Simulation summary

r2SCAN+rVV10 predicts that cubic Lu2O3 (100) on a cubic BP (100) substrate has a d_min (film–substrate) of 1.39 Å and an interface dipole Δ of -0.843 eV. r2SCAN+rVV10 gives cubic Ag (111) on a cubic Rb2Te (111) substrate a d_min (film–substrate) of 2.96 Å and an interface dipole Δ of 2.99 eV.